crystal, symmetry, case, theory, theoretical band gap [eV]
BaTiS₄, "C2/c, #15", biaxially strained by +2% in the (100) plane, TASK, 1.87